tetragonal MnCo2GaC (P4/mmm)
functional: DFT (r2SCAN)
⟨V_Bader⟩(Mn): 10.3 Å3
⟨V_Bader⟩(Co): 11.0 Å3
⟨V_Bader⟩(Ga): 14.4 Å3
⟨V_Bader⟩(C): 8.7 Å3

V6Mo5Ni (Immm)
functional: DFT (r2SCAN)
⟨V_Bader⟩(V): 10.6 Å3
⟨V_Bader⟩(Mo): 17.6 Å3
⟨V_Bader⟩(Ni): 15.2 Å3

orthorhombic Bi2CuHfS5 (Cmc21)
functional: r²SCAN+rVV10
⟨V_Bader⟩(Bi): 23.5 Å3
⟨V_Bader⟩(Cu): 12.6 Å3
⟨V_Bader⟩(Hf): 12.3 Å3
⟨V_Bader⟩(S): 24.3 Å3

hexagonal RbMnCl3
functional: r²SCAN+U+rVV10
⟨V_Bader⟩(Rb): 28.2 Å3
⟨V_Bader⟩(Mn): 10.9 Å3
⟨V_Bader⟩(Cl): 30.2 Å3

rhombohedral CaNi4O8 (R-3m)
functional: r²SCAN+U
⟨V_Bader⟩(Ca): 13.3 Å3
⟨V_Bader⟩(Ni): 7.2 Å3
⟨V_Bader⟩(O): 13.4 Å3

hexagonal ScTi3Ga3 (P63/m)
functional: DFT (r2SCAN)
⟨V_Bader⟩(Sc): 11.6 Å3
⟨V_Bader⟩(Ti): 14.0 Å3
⟨V_Bader⟩(Ga): 21.3 Å3

monoclinic Sm2AlGe6 (C2/m)
functional: DFT (r2SCAN)
⟨V_Bader⟩(Sm): 19.4 Å3
⟨V_Bader⟩(Al): 8.4 Å3
⟨V_Bader⟩(Ge): 23.2 Å3

triclinic C10H13N2O7Re (P-1)
functional: r²SCAN+rVV10
⟨V_Bader⟩(N): 11.8 Å3
⟨V_Bader⟩(H): 5.1 Å3
⟨V_Bader⟩(Re): 14.1 Å3
⟨V_Bader⟩(C): 8.1 Å3
⟨V_Bader⟩(O): 17.3 Å3

orthorhombic HfTi (Cmcm)
functional: DFT (r2SCAN)
⟨V_Bader⟩(Hf): 21.9 Å3
⟨V_Bader⟩(Ti): 17.8 Å3

tetragonal CsK2CdBr5 (I4/mcm)
functional: r²SCAN+rVV10
⟨V_Bader⟩(Cs): 38.1 Å3
⟨V_Bader⟩(K): 21.6 Å3
⟨V_Bader⟩(Cd): 20.6 Å3
⟨V_Bader⟩(Br): 41.0 Å3

paramontroseite VO2 (Pnma)
functional: r²SCAN+U
⟨V_Bader⟩(V): 7.0 Å3
⟨V_Bader⟩(O): 12.6 Å3

Y4Al2O9 (P21/c)
functional: DFT (r2SCAN)
⟨V_Bader⟩(Y): 12.7 Å3
⟨V_Bader⟩(Al): 3.6 Å3
⟨V_Bader⟩(O): 16.2 Å3